Calculated properties

Crystal & Space group & System & Method & Remark & Result \\
\hline
RuAl (ruthenium monoaluminide) & Pm3̄m & off-center B on Ru's site & LAK + defect scattering theory & not checked against measurements & specific residual resistivity (dilute limit) 9.82 μΩ cm per at.% \\
Ta₂N (tantalum heminitride) & P3̄1m & Ni-for-N substitution, energetically preferred site among the inequivalent ones & optB86b-vdW on r2SCAN geometries & not checked against measurements & solution energy of Ni relative to bulk Ni and N₂ 5.50 eV \\